At the optB88-vdW level, Hf3Ti3Te4Se2 (R32) (1 + 1 superlattice) shows an electronic DOS in a window of about ±0.4 eV centered on the Fermi energy of 0.346 states/eV per atom. According to DFT-HSE06, Ir3Nb (P63/mmc) has an electronic DOS in a window of about ±0.4 eV centered on the Fermi energy of 0.284 states/eV per atom. At the DFT (LDA) level, dizirconium silicide (I4/mcm) shows an electronic DOS in a window of about ±0.4 eV centered on the Fermi energy of 0.623 states/eV per atom. At the WC level, Ba4PbP (P4/mmm) shows an electronic DOS in a window of about ±0.4 eV centered on the Fermi energy of 0.616 states/eV per atom.